Calculated properties

Formula & Space group & System & Theory & Remark & Result \\
\hline
ScGe2 & No. 63 & single-crystalline, (100) top surface, I ∥ [001], specularity parameter p = 0 at all surfaces & r2SCAN + a Boltzmann size-effect model & not checked against measurements; its bulk resistivity comes from a calculation that missed its lab check & thin-film resistivity at 295 K and 5 nm thickness 23.6 μΩ·cm; thin-film resistivity at 295 K and 10 nm thickness 18.4 μΩ·cm; thin-film resistivity at 295 K and 20 nm thickness 15.8 μΩ·cm \\
gas-phase reaction (CH3)3CNH2 → CH3C(CH2)CH3 + NH3 & - & - & transition-state theory on ωB97M(2)//PBE0-D3(BJ) with Lindemann falloff & the same calculation in ωB97M-V missed its lab check on main-group rates & log10 of the rate constant in s⁻¹ at 300 °C in 100 Pa of N2 -13.2 \\
surface dissociation step NH2N* + * → NHN* + H* on N/Ti-terminated TiN(100) & - & - & r2SCAN+rVV10//rev-vdW-DF2 & the same calculation in rev-vdW-DF2 missed its lab check & energy barrier for the surface reaction from the adsorbed initial state 1.05 eV \\
Hf(NH3)F4* on Hf/N-terminated HfN(100) & - & - & rev-vdW-DF2 & the program warned about an electronic state & nearest surface N distance from adsorbate Hf 2.07 Å; shortest hafnium-hafnium bond from adsorbate to surface 3.18 Å; nearest surface Hf distance from adsorbate F 2.28 Å; internal Hf-F bond length of the adsorbate 2.07 Å; internal Hf-N bond length of the adsorbate 2.40 Å; internal N-H bond length of the adsorbate 1.02 Å \\
OH-terminated amorphous Al2O3 (7.2 OH nm⁻²) & - & C atom (bonded to 3 H and B; C-B 1.61 Å) of intact adsorbed BMe3, adsorbed at a surface density of 0.90 × 10¹⁴ per cm² & r2SCAN on r2SCAN+rVV10 geometries & one small patch, and a learned potential made the glass; the surface is metastable, as it has a lower form & ground-state Bader charge of C -0.56 e; final-state partial charge on C from Bader analysis, including the charge of the core hole -1.32 e; number of electrons gained by the adsorbate on core-hole formation from Bader analysis, which overestimates the charge transfer 0.07 \\
free pair of neutral palladium and tantalum atoms & - & lowest state found, E(AB) − E(A) − E(B) & scalar-relativistic r2SCAN & not checked against measurements; lacks spin-orbit coupling, which matters here & potential energy of interaction with the atoms 1.1 Å apart 139.6 eV; potential energy of interaction with the atoms 1.2 Å apart 85.29 eV; potential energy of interaction with the atoms 1.3 Å apart 51.36 eV; potential energy of interaction with the atoms 1.4 Å apart 30.16 eV; potential energy of interaction with the atoms 1.5 Å apart 16.91 eV; potential energy of interaction with the atoms 1.6 Å apart 8.670 eV \\
scission of the Si-N bond of SiF3-NHSiH3 (a Si3N4 model cluster) by NH2O⁻ in aqueous solution & - & 3 additional explicit water molecules, 1 M etchant, associative mechanism & ωB97M-V/C-PCM//B3LYP-D4 & this method missed its lab check; ωB97M-V's Si-N barriers are far below those from measured etch rates & Gibbs free energy of activation ΔG‡ at 25 °C for the greatest climb from the reactants or any previously reached minimum 34.9 kJ/mol; log10 k (Eyring, per bond, k in s⁻¹, 25 °C, 1 M etchant) 6.7 \\
amorphous InGaZnO_x (In/Ga/Zn molar ratio 2/1/1) & - & In atom (bonded to 6 O; 3.55 Å from the defect) at an O vacancy (charge +2; the missing O was bonded to 1 In and 2 Ga; nearest metals Ga at 2.3 Å, In at 2.5 Å, Ga at 2.6 Å, In at 3.1 Å and In at 3.6 Å) & r²SCAN & not checked against measurements; a learned potential made the glass; without the cell's charged background, about 0.2 eV higher per unit of positive charge; with the core hole its sign may differ & In 1s binding energy shift without final-state effects, relative to the In average in the defect-free film -0.17 eV; initial-state ΔBE(In 1s) vs. the same atom without the defect -0.36 eV \\
a shorted capacitor of tetragonal (P4mm) BaTiO3 (001) between Pt(001) electrodes & - & 16 cation planes thick, ending in TiO2 below and BaO above, fcc Pt strained to fit the film, abrupt single-domain model, polarized toward the top interface, reached by spontaneous reversal from the opposite polarity, planes counted from the interface that the polarization points away from & r2SCAN+rVV10 & not checked against measurements & mean Bader charge per cation in cation plane 7 2.28 e; mean Bader charge per cation in cation plane 8 1.56 e; mean Bader charge per cation in cation plane 9 2.28 e; mean Bader charge per cation in cation plane 10 1.56 e; mean Bader charge per cation in cation plane 11 2.28 e; mean Bader charge per cation in cation plane 12 1.56 e \\
sphalerite ZnSe & - & substitutional tin impurity at the zinc site (Sn_Zn), q = +2, defect density 1×10²⁰ cm⁻³, without phonon-carrier scattering & PBEsol (partly with r2SCAN force constants) + T-matrix and Boltzmann transport & the same calculation in r2SCAN missed its lab check on dopants that give free carriers; the change in the bonds probably reaches beyond the atoms calculated & κ_lat at 300 K with the defects modeled as pure mass disorder 16.3 W/m-K \\
transition state of the gas-phase reaction Hf(CH3)2Cp2 + cyclo[OSiH2OSiH2] → Hf(OSiH2OSiH2CH3)(CH3)Cp2 & - & singlet path; second reactant: a molecular model of a siloxane ring of two Si; surface modeled: silica & ωB97X-D3(BJ) & - & length of the developing silicon–carbon bond 2.57 Å; Mayer bond order (MBO) of the Si–C bond being formed 0.27 \\
reaction TaCp(CO)2* → Ta(CO)2* + (Cp)* on Al-terminated Al3Ta(110) & - & - & rev-vdW-DF2 & a much lower path may exist; DFT didn't follow the whole path & Ta-C bond length in the transition state (breaking bond) 3.32 Å; ν_imag of the transition state (magnitude, slab frozen) 53 cm^-1; net adsorbate charge at the transition state from Bader analysis -1.25 e; change in forward activation energy on including zero-point energy -0.08 eV \\